First-principles data

Crystal & Functional & Remark & Result \\
\hline
WSi2(001) deposited on Y2Si2O7(110) & r2SCAN+rVV10 & this method failed a lab check: work of separation & work of separation W_sep 1.35 J/m^2 \\
amorphous Al2O3 with a CdPt overlayer & r2SCAN with HSE06 band edges & a learned potential made the glass; doubtful & Schottky barrier height for holes 3.935 eV \\